Computed values

Compound, Space group, Case, observed, Method, Remark, Surface formation energy [J/m2]
AuLi2P, #194, "(0001)-oriented surface, thickness t = 7.8 Å", -, GGA-PBE, -, 0.39
Co3B, Pnma, "(001) surface, 4.3 Å film", -, r2SCAN+rVV10, doubtful: it includes the strain energy of another functional's geometry, 3.01
CdSb, #61, "(100)-oriented surface, thickness t = 12.8 Å", -, r²SCAN, -, 0.36
rutile (O2Ti), -, "(100)-oriented surface, thickness t = 4.6 Å", "O2Ti (rutile, P42/mnm): mean surface energy 2.2 J/m² (surface enthalpy)", Buckingham (force field), -, 2.07
GaIn2Sb3, #119, "(100)-oriented surface, thickness t = 9.2 Å", -, DFT-LDA, doubtful: it includes the strain energy of another functional's geometry, 0.52
Nb2O5, #59, "(010)-oriented surface, thickness t = 13.0 Å", -, r²SCAN, -, 0.79
hexagonal WSi2, P6222, "(0001) surface, 6.6 Å film", -, r²SCAN, -, 2.09
fcc Ag, -, "(110)-oriented surface, thickness t = 4.2 Å", Ag (Fm-3m): mean surface energy 1.14 J/m² (crystal-vapour), DFT-LDA, -, 1.39
B3N2P, P3m1, "(11-20) surface, 8.3 Å film", -, PET-OMat-S (machine-learned potential), -, 0.42
Cu3Sn, #194, "(0001)-oriented surface, thickness t = 6.4 Å", -, vdW-DF-cx, doubtful: it includes the strain energy of another functional's geometry, 1.30
Al2GaN3, #164, "(11-20)-oriented surface, thickness t = 5.8 Å", -, PBEsol+D3, doubtful: it includes the strain energy of another functional's geometry, 3.17
AgF2H, #166, "(11-20)-oriented surface, thickness t = 9.3 Å", -, GGA-PBEsol, -, 0.20
hcp Cu, -, "(0001)-oriented surface, thickness t = 4.1 Å", Cu (Fm-3m): mean surface energy 1.65 J/m² (solid-vapour), GGA-PBE, -, 1.25
NiPtGeSi, Pmn21, "(100) surface, 3.6 Å film", -, r²SCAN, doubtful: it includes the strain energy of another functional's geometry, 1.23
tetragonal S2Si, #122, "(110)-oriented surface, thickness t = 7.6 Å", -, MS2, doubtful: it includes the strain energy of another functional's geometry, 0.70
NiAs-type SnCu, P63/mmc, "(10-10) surface, 14.6 Å film", -, SevenNet-0 (machine-learned potential), -, 0.53
PtBiTe, P213, "(001) surface, 13.5 Å film", -, GGA-PBEsol, doubtful: it includes the strain energy of another functional's geometry, 0.65
CuPt-ordered GaAlAs2, R3m, "(11-20) surface, 14.0 Å film", -, PBE+D3(BJ), doubtful: it includes the strain energy of another functional's geometry, 0.91
Se4SnZr, #74, "(110)-oriented surface, thickness t = 5.4 Å", -, RPBE, doubtful: it includes the strain energy of another functional's geometry, 0.19
GeN4Si2, #11, "(010)-oriented surface, thickness t = 5.9 Å", -, GGA-PBE, doubtful: it includes the strain energy of another functional's geometry, 2.31
AlN, #225, "(110)-oriented surface, thickness t = 5.7 Å", -, MEAM (force field), -, 2.68
Fe2Ni3, #71, "(001)-oriented surface, thickness t = 6.3 Å", -, GGA-PBE, -, 2.31
CdTe2Zn, #122, "(110)-oriented surface, thickness t = 11.1 Å", -, PBE+D3(BJ), -, 0.41
Al4AuCu, #67, "(110)-oriented surface, thickness t = 11.0 Å", -, PET-OMat-S (machine-learned potential), -, 0.82